Simulation summary

orthorhombic chromium(III) vanadate, temperature: 300 by Boltzmann equation in r2SCAN+U -> mean width of the phonons, as a share of their frequency, at 300 K by the Boltzmann equation in r2SCAN+U 0.65 %, share of the lattice thermal conductivity that is tunnelling between modes at 300 K by the Boltzmann equation in r2SCAN+U 0.81 %
Ni2FeSbO6 (R3, rhombohedral), temperature: 300 by Boltzmann equation in r2SCAN+U -> mean width of the phonons, as a share of their frequency, at 300 K by the Boltzmann equation in r2SCAN+U 1.40 %, share of the lattice thermal conductivity that is tunnelling between modes at 300 K by the Boltzmann equation in r2SCAN+U 2.00 %
CaMg30FeO32 (P4/mmm, tetragonal) by Boltzmann equation in r2SCAN+U -> mean width of the phonons, as a share of their frequency, at 300 K by the Boltzmann equation in r2SCAN+U 0.89 %
Gd3CuO6 (P-1), temperature: 300 by Boltzmann equation in r2SCAN+U -> mean width of the phonons, as a share of their frequency, at 300 K by the Boltzmann equation in r2SCAN+U 2.60 %, share of the lattice thermal conductivity that is tunnelling between modes at 300 K by the Boltzmann equation in r2SCAN+U 12.62 %
K2Cu(CO3)2 (Fdd2, orthorhombic) by Boltzmann equation in r2SCAN+U -> mean width of the phonons, as a share of their frequency, at 300 K by the Boltzmann equation in r2SCAN+U 12.2 %
Ca6MnSc(BO3)6 (P-1, triclinic) by Boltzmann equation in r2SCAN+U -> mean width of the phonons, as a share of their frequency, at 300 K by the Boltzmann equation in r2SCAN+U 9.69 %
double perovskite La2MgMnO6, temperature: 300, grain: 50 by Boltzmann equation in r2SCAN+U -> mean width of the phonons, as a share of their frequency, at 300 K by the Boltzmann equation in r2SCAN+U 2.33 %, share of the lattice thermal conductivity that is tunnelling between modes at 300 K by the Boltzmann equation in r2SCAN+U 11.80 %
Fe2GeO4 (Fd-3m), temperature: 300, grain: 50 by Boltzmann equation in r2SCAN+U -> mean width of the phonons, as a share of their frequency, at 300 K by the Boltzmann equation in r2SCAN+U 1.66 %, share of the lattice thermal conductivity that is tunnelling between modes at 300 K by the Boltzmann equation in r2SCAN+U 4.21 %
βII-lithium iron orthosilicate, temperature: 300 by Boltzmann equation in r2SCAN+U -> mean width of the phonons, as a share of their frequency, at 300 K by the Boltzmann equation in r2SCAN+U 1.38 %, share of the lattice thermal conductivity that is tunnelling between modes at 300 K by the Boltzmann equation in r2SCAN+U 3.19 %
Li4Ni3Ti3Sb2O16 (C2, monoclinic), temperature: 300, grain: 50 by Boltzmann equation in r2SCAN+U -> mean width of the phonons, as a share of their frequency, at 300 K by the Boltzmann equation in r2SCAN+U 2.45 %, share of the lattice thermal conductivity that is tunnelling between modes at 300 K by the Boltzmann equation in r2SCAN+U 9.45 %
Al2VO5 (C2/c, monoclinic), temperature: 300 by Boltzmann equation in r2SCAN+U -> mean width of the phonons, as a share of their frequency, at 300 K by the Boltzmann equation in r2SCAN+U 1.28 %, share of the lattice thermal conductivity that is tunnelling between modes at 300 K by the Boltzmann equation in r2SCAN+U 4.25 %
Cu2NiSiO5 (C2/m, monoclinic), temperature: 300, grain: 1 by Boltzmann equation in r2SCAN+U -> mean width of the phonons, as a share of their frequency, at 300 K by the Boltzmann equation in r2SCAN+U 2.27 %, share of the lattice thermal conductivity that is tunnelling between modes at 300 K by the Boltzmann equation in r2SCAN+U 5.46 %